Calculations on CoAl7 (P-6m2) with rSCAN yield a theoretical band gap of 0.00 eV.